Gd3NbO7 [C2221], +3% shear strain between [010] and [100]
functional: TM
largest atomic spin magnetic moment: 6.749 μ_B